Crystal; Symmetry; Method; Remark; Result
Ho3Au3Sb4; I-43d; r2SCAN meta-GGA; -; "volumetric mass density 10.90 g cm⁻³; energy relative to the most stable decomposition products -43 meV atom⁻¹"
Fe₃Ge₂Zr (101) surface; Pmmn, orthorhombic; r2SCAN meta-GGA; -; surface energy per unit area 1.9 J m⁻²
Al₃Fe₂Si; P4mm, tetragonal; r2SCAN meta-GGA; the magnetic order is undecided; magnetization M 0.2 μ_B/atom
BaCuSiSr; Amm2, orthorhombic; r2SCAN meta-GGA; -; E_f -0.3 eV per atom